Simulation summary

| compound | space group | case | method | remark | result |
|---|---|---|---|---|---|
| Mn2CoZn | P4mm | (110) surface, 4.0 Å film | GGA-PBEsol | - | density of states within about 0.2 eV of the Fermi level 1.252 states/eV per atom; spin polarisation near the Fermi level -27.34 %; largest spin moment on one atom 3.158 μB |
| trigonal Ni$_{2}$Cu$_{2}$ScLa | P-3m1, no. 164 | - | BEEF-vdW | - | formation energy -0.3 eV per atom |
| monoclinic ZrSc$_{5}$Sb$_{6}$ | C2/m, no. 12 | - | HSE06 hybrid DFT | - | density of states within about 0.4 eV of the Fermi level 0.239 states/eV per atom |
| NiAl2O4 | I41/amd | W substituting for Ni, 1 in 4 | DFT-LDA | doubtful: it includes the strain energy of another functional's geometry | substitution energy 1.5 eV |